Calculated properties

With PET-OMat-S (machine-learned potential), we obtain for Ga5NiPdSr (space group Imm2) a B0 of 69 GPa.

Calculations on Ge2Ni3Si2Zr (space group Pm) with r²SCAN+rVV10 yield a formation energy from the elements of -0.35 eV per atom.